Calculated properties

Q: What does rev-vdW-DF2 give for the transfer of one fluorine atom from adsorbed Mo(NH₃)F₂ to the Mo/N-terminated β-Mo₂N(001) surface to leave adsorbed Mo(NH₃)F?
A: The transition-state Mo–F bond length for the bond being broken is 2.88 angstrom, the modulus of the imaginary harmonic frequency of the transition structure on a rigid slab is 80 cm^-1, the net Bader charge on the adsorbate in the activated complex is -0.70 e and the E_ZPE(TS) − E_ZPE(IS) is -0.02 eV.

Task: estimate the rev-vdW-DF2 result for MoF₂(a) → MoF(a) + F(a) on the Mo(111) facet.
Answer: transition-state Mo–F bond length for the bond being broken 3.20 angstrom, modulus of the imaginary harmonic frequency of the transition structure on a rigid slab 27 cm^-1, net Bader charge on the adsorbate in the activated complex -1.07 e and E_ZPE(TS) − E_ZPE(IS) -0.01 eV